Computed values

LDA predicts that tin at the vanadium position in tetragonal VW2B2 in #127 (1 in 6) has a DOS within ~0.4 eV of EF of 0.444 states/eV per atom.

HSE06 gives monoclinic In5Te2SeS2 in #12 a DOS within ~0.4 eV of EF of 0.344 states/eV per atom.

r2SCAN gives nickel at the gold position in cubic Au3Cu in #221 (1 in 24) a DOS within ~0.4 eV of EF of 0.295 states/eV per atom.

rVV10 gives monoclinic NbW3Se5Te3 in #8 (remark: doubtful: it relaxed to a cell whose proportions differ from the given one's by over 8%) a DOS within ~0.4 eV of EF of 0.475 states/eV per atom.

PBEsol predicts that a neutral zinc monovacancy (site 1 of 3) in tetragonal Pd4AuZn5 in #123 (40-atom cell) has a DOS within ~0.4 eV of EF of 0.261 states/eV per atom.

PBEsol predicts that cadmium at the palladium position (site 1 of 4) in tetragonal CrPd9Ag2 in #123 (1 in 18) (remark: not the ground state) has a DOS within ~0.4 eV of EF of 1.033 states/eV per atom, a spin polarization near the Fermi level of 20.81 % and a largest atomic spin magnetic moment of 2.886 μ_B.

r2SCAN predicts that neutral hydrogen in an interstitial position in monoclinic La4RhO7 in #12 (36-atom cell) has a DOS within ~0.4 eV of EF of 0.177 states/eV per atom.

r2SCAN gives Ta substituting for Ti in TiNbAlC in P-3m1 (1 in 8) a DOS within ~0.4 eV of EF of 0.316 states/eV per atom.

LDA predicts that tetragonal ScNi2P2 in #139 has a DOS within ~0.4 eV of EF of 0.350 states/eV per atom.

rVV10 gives copper at the vanadium position in V2AlC MAX phase (1 in 16) a DOS within ~0.4 eV of EF of 0.565 states/eV per atom.

PBEsol predicts that tetragonal Ti4CoBi2 in #140 has a DOS within ~0.4 eV of EF of 0.973 states/eV per atom.

LDA gives tin at the titanium position in C54 TiSi2 in #70 (1 in 12) a DOS within ~0.4 eV of EF of 0.393 states/eV per atom.

r2SCAN+SOC predicts that boron at the carbon position in tetragonal Ca2NiAgC in #123 (1 in 6) has a DOS within ~0.4 eV of EF of 0.361 states/eV per atom.

TM gives orthorhombic LuPtAl in #62 a DOS within ~0.4 eV of EF of 0.458 states/eV per atom.

r2SCAN predicts that tetragonal Mg14YSc in #123 has a DOS within ~0.4 eV of EF of 0.482 states/eV per atom.

r2SCAN+SOC gives trigonal Ti6Ge2Si in #157 a DOS within ~0.4 eV of EF of 0.631 states/eV per atom.

MS0 predicts that a neutral lead antisite on the lithium site in beta-LiPb in #221 (32-atom cell) has a DOS within ~0.4 eV of EF of 0.328 states/eV per atom.

mBEEF gives silver at the iridium position in orthorhombic TaIrSi in #62 (25% Ag) a DOS within ~0.4 eV of EF of 0.432 states/eV per atom.

r2SCAN gives a neutral lanthanum antisite on the tin site in tetragonal La2SnGe2 in #127 (30-atom cell) a DOS within ~0.4 eV of EF of 0.497 states/eV per atom.

r2SCAN+D3(BJ) gives Zr6Al2P in P-62m a DOS within ~0.4 eV of EF of 0.916 states/eV per atom.

HSE06 gives tetragonal Ta3TiVC5 in #107 a DOS within ~0.4 eV of EF of 0.313 states/eV per atom.

PBEsol predicts that orthorhombic MgSc6Cu5 in #65 has a DOS within ~0.4 eV of EF of 0.898 states/eV per atom.

r2SCAN+rVV10 predicts that manganese at the copper position in hexagonal Cu3Sn in #194 (16.7% Mn) has a DOS within ~0.4 eV of EF of 0.309 states/eV per atom, a spin polarization near the Fermi level of -17.95 %, a total spin magnetic moment of the cell of 4.107 μ_B and a largest atomic spin magnetic moment of 3.952 μ_B.

HISS predicts that a neutral aluminum monovacancy (site 3 of 3) in a sheet of GaAl3N3Sb (32-atom cell) has a DOS within ~0.4 eV of EF of 0.170 states/eV per atom.

r2SCAN+D3(BJ) predicts that a neutral Se vacancy (site 1 of 6) in Hf4SSe6Te in P3m1 (36-atom cell) has a DOS within ~0.4 eV of EF of 0.296 states/eV per atom.

LDA gives YZrBi in I4/mmm a DOS within ~0.4 eV of EF of 0.974 states/eV per atom.

r2SCAN-L predicts that triclinic AgPd5Al in #1 has a DOS within ~0.4 eV of EF of 0.646 states/eV per atom.

LDA predicts that monoclinic In6Se7S in #12 (close pair) has a DOS within ~0.4 eV of EF of 0.182 states/eV per atom.

AM05 predicts that a neutral palladium monovacancy (5-fold site) in tetragonal Y2Pd3CuGa4 in #115 (30-atom cell) has a DOS within ~0.4 eV of EF of 0.570 states/eV per atom.

r2SCAN predicts that V substituting for Ta in TaWMoP3 in R3 (1 in 4) has a DOS within ~0.4 eV of EF of 0.446 states/eV per atom.

HSE06 gives lithium at the zinc position in orthorhombic MgZnSn in #36 (1 in 8) a DOS within ~0.4 eV of EF of 0.200 states/eV per atom.

HSE06 gives zinc at the magnesium position (next to 2 Ag, 6 Au and 6 Mg) in monoclinic Mg3Au2Ag2 in #12 (1 in 12) a DOS within ~0.4 eV of EF of 0.238 states/eV per atom.